- CH3C(C)N on Al-terminated Al3Ta(110): rev-vdW-DF2 (remark: this method missed its lab check) E$_{f}$ [CH$_{4}$(g)/NH$_{3}$(g)/H$_{2}$(g) reference] 2.94 eV
- RuCp adsorbed on Ru(10-11): RPBE//rev-vdW-DF2 (remark: the same calculation in rev-vdW-DF2 missed its lab check) ΔE$_{f}$ (vs. Ru(s), CH$_{4}$(g), H$_{2}$(g)) 5.54 eV
- O-site F dopant in low-density a-InGaZnO$_{4}$ (5.24 g/cc), at an O site originally bonded to Zn at 1.99 Å, Zn at 2.00 Å, In at 2.05 Å, In at 2.16 Å, Fermi level at the conduction band minimum, against ½F2 and ½O2: DD-PBE0 (remark: a learned potential made the glass; not checked against measurements; one site in one model; the ion has left its site, so it's more like an interstitial near a neutral vacancy) formation energy at charge -1 -0.60 eV
- HCOO* on PhEt-covered Mo(110) (1.7 PhEt nm⁻²), 1.75 nm² cell, PhEt: ethylbenzene: rev-vdW-DF2 (remark: this method missed its lab check on clean surfaces; the search may have missed a lower arrangement of the layer) E$_{f}$ [H$_{2}$O(g)/CH$_{4}$(g)/H$_{2}$(g) reference] -0.26 eV
- F_O in amorphous In-Zn oxide (In:Zn = 1:5), at an O site originally bonded to Zn at 1.94 Å, In at 2.09 Å, In at 2.25 Å, Fermi level at the conduction band minimum, against ½F2 and ½O2: DD-PBE0 (remark: a learned potential made the glass; not checked against measurements; one site in one model; may include the glass's own relaxation; includes a lasting rearrangement of the glass) formation energy at charge -1 0.57 eV
- RuF adsorbed on Al-terminated RuAl(100): r²SCAN+rVV10//rev-vdW-DF2 (remark: the same calculation in rev-vdW-DF2 missed its lab check; some starts fell apart, so it may be short-lived) ΔE$_{f}$ (vs. Ru(s), HF(g), H$_{2}$(g)) 0.52 eV
- Cl_O in amorphous In-Zn oxide (In:Zn = 1:1), at an O site originally bonded to Zn at 1.93 Å, In at 2.11 Å, In at 2.13 Å, In at 2.62 Å, Fermi level at the conduction band minimum, against ½Cl2 and ½O2: hybrid DFT (HSE06) (remark: a learned potential made the glass; not checked against measurements; one site in one model; in a larger cell the conduction band may take its electrons; includes a lasting rearrangement of the glass) formation energy at charge -1 2.95 eV
- atomic Sc adsorbed on Al/Sc-terminated Al3Sc(111) precovered with 10.3 N per nm², 1.16 nm² cell: RPBE//rev-vdW-DF2 (remark: the same calculation in rev-vdW-DF2 missed its lab check on clean surfaces; the surface itself rearranges; may include a further rebuilding of the surface) ΔE$_{f}$ (reference: Sc(s)) -1.71 eV, change in adsorption energy relative to the clean surface (positive = weaker binding) -2.12 eV
- cyclo[C(CH$_{2}$CH$_{3}$)(SiCl)CHCHCHCH] adsorbate on the Si-terminated (111) surface of CoSi$_{2}$: RPBE//rev-vdW-DF2 (remark: the same calculation in rev-vdW-DF2 missed its lab check) E$_{f}$ (vs. CH$_{4}$(g), SiH$_{4}$(g), HCl(g), H$_{2}$(g)) 7.77 eV
- c-CCCH$_{2}$CH$_{2}$CCH(O)CH$_{2}$CH$_{2}$/Ir(211): rev-vdW-DF2 (remark: this method missed its lab check) E$_{f}$ [H$_{2}$O(g)/CH$_{4}$(g)/H$_{2}$(g) reference] 6.64 eV
- interstitial O in non-crystalline In-Ga oxide of metal ratio In:Ga = 1:1, at a site where it rests at charge 0 as a peroxide ion, with O bonded to Ga at 2.00 Å, In at 2.16 Å, and O bonded to In at 2.22 Å, In at 2.34 Å, In at 2.53 Å, Fermi level at the conduction band minimum, against ½O2: HSE06 (relaxed in HSE06) (remark: a learned potential made the glass; not checked against measurements, and a related check on crystals missed; one site in one model) formation energy at charge 0 1.07 eV, formation energy at charge -1 0.57 eV, formation energy at charge -2 -0.79 eV
- Ta(N(CH3)2)4N adsorbed on N-terminated ε-TaN(10-11): r²SCAN+rVV10//rev-vdW-DF2 (remark: the same calculation in rev-vdW-DF2 missed its lab check; some starts fell apart, so it may be short-lived) formation energy w.r.t. Ta(s) + CH$_{4}$(g) + NH$_{3}$(g) + H$_{2}$(g) 2.49 eV
- SiBr2Cl adsorbed on Si-terminated TiSi(210) (axes b < c < a): RPBE//rev-vdW-DF2 (remark: the same calculation in rev-vdW-DF2 missed its lab check; some starts fell apart, so it may be short-lived) E$_{f}$ (vs. HCl(g), SiH$_{4}$(g), HBr(g), H$_{2}$(g)) -2.79 eV
- CHNH$_{2}$ on (110)-oriented tetragonal MoSi$_{2}$ with a mixed Mo/Si terminating layer: r²SCAN+rVV10//rev-vdW-DF2 (remark: the same calculation in rev-vdW-DF2 missed its lab check) E$_{f}$ [CH$_{4}$(g)/NH$_{3}$(g)/H$_{2}$(g) reference] 0.94 eV
- N on O's site in amorphous In-Ga-Zn oxide (In:Ga:Zn = 1:3:2), at an O site originally bonded to Ga at 1.82 Å, Ga at 1.83 Å, Zn at 1.99 Å, Fermi level at the conduction band minimum, against ½N2 and ½O2: DD-PBE0 (remark: a learned potential made the glass; not checked against measurements, and a related check on crystals missed; one site in one model) formation energy at charge +1 6.52 eV, formation energy at charge -1 3.06 eV
- substitutional chlorine impurity (Cl_O) in amorphous In-Ga-Zn-O of composition In:Ga:Zn = 2:1:1, at an O site originally bonded to Ga at 1.87 Å, Zn at 2.00 Å, In at 2.06 Å, Zn at 2.09 Å, Fermi level at the conduction band minimum, against ½Cl2 and ½O2: HSE06 (relaxed in HSE06) (remark: a learned potential made the glass; not checked against measurements; one site in one model; may include the glass's own relaxation) formation energy at charge +1 2.48 eV, formation energy at charge -1 3.63 eV